Simulation summary

amorphous InGaZnO4 cooled from the melt at 270 K/ps, Ga atom (bonded to 4 O; 1.91 Å from the defect) at an O vacancy (charge +2; the missing O was bonded to 2 In and 1 Ga; nearest metals Ga at 1.9 Å, In at 2.4 Å, In at 2.6 Å, Ga at 3.5 Å and Ga at 3.5 Å) / r2SCAN (remark: not checked against measurements; a learned potential made the glass; without the cell's charged background, about 0.2 eV higher per unit of positive charge; with the core hole its sign may differ) / Ga 1s XPS binding energy shift (initial-state approximation) referenced to the mean of all Ga sites in the defect-free film: 0.84 eV / initial-state chemical shift of the Ga 1s XPS binding energy from the same atom's defect-free value: 0.54 eV